Calculated properties

compound, space group, theory, remark, result
FrPrTe2, R-3m, HSE06 hybrid DFT, 4f levels left out, calculated energy band gap 1.9 eV
TcTeS, F-43m, r2SCAN meta-GGA, -, S 3p electron count per atom (filled states) 4.2; centre of gravity of the occupied S 3p states with respect to the Fermi energy -5.32 eV